SevenNet-l3i5+D3(BJ) (machine-learned potential) gives LiSb3O4Br2 (Amm2) a ΔH_f of -1.4 eV atom⁻¹.

r2SCAN meta-GGA predicts that CrNiCo4Al2 (R-3m) (remark: doubtful: it includes the strain energy of another functional's geometry) has a ΔH_f of -0.2 eV atom⁻¹.

PET-MAD-S 1.6 (machine-learned potential) gives U2Ta (P6/mmm) a ΔH_f of 0.0 eV atom⁻¹.

r2SCAN meta-GGA predicts that WAs (P4/nmm) has a ΔH_f of 0.1 eV atom⁻¹.

PET-OMat-S (machine-learned potential) gives BaCo3Ni2 (P6/mmm) a ΔH_f of 0.3 eV atom⁻¹.

PET-OMat-S (machine-learned potential) predicts that B5P2AsSb2 (R3m) has a ΔH_f of 0.1 eV atom⁻¹.

HSE06 hybrid DFT predicts that Lu4BiSbS4 (P4/mmm) (remark: doubtful: it includes the strain energy of another functional's geometry) has a ΔH_f of -1.3 eV atom⁻¹.

PET-OMat-S (machine-learned potential) predicts that In2AlSb2As (P3m1) has a ΔH_f of -0.2 eV atom⁻¹.

DFT (PBEsol) gives Zr8In4GaSn3 (I4/mmm) a ΔH_f of -0.5 eV atom⁻¹.

PET-MAD-S 1.6 (machine-learned potential) predicts that In2Ga3N5 (R3m) has a ΔH_f of -0.4 eV atom⁻¹.

DFT (PBEsol) predicts that ScSi (Pnma) has a ΔH_f of -0.9 eV atom⁻¹.

r2SCAN+D3(BJ) predicts that C7H5As (Pc) has a ΔH_f of 0.3 eV atom⁻¹.